Calculated properties

Within transition-state theory on rev-vdW-DF2//r2SCAN+rVV10 (no better than guessing on published processes), the initial uptake of tricarbonyl(trimethylenemethane)ruthenium after the inhibitor trimethoxy(propyl)silane (100 Pa; a layer with a one-molecule gap in each cell wherever it stays) on clean Ru(0001) surface versus an a-Ta2O5 surface with 4.7 OH groups per nm² (10 Pa precursor partial pressure) (remark: this method missed its lab check on sticking probabilities; first steps on ideal surfaces, not a film's selectivity; one patch of a glass that a learned potential made; the limits are for a further step that takes 1 s or no time; the slab has a lower form; this approach missed its lab check on selectivity; uptake on Ru(0001) may be too high; uptake on Ta2O5 may be too high) is found to have a lower bound on log10(r_uptake on Ru(0001) / r_uptake on Ta2O5) at 250 °C of 10.1 and an upper estimate of log10 of the uptake rate on Ru(0001) relative to Ta2O5 at 250 °C of 11.6.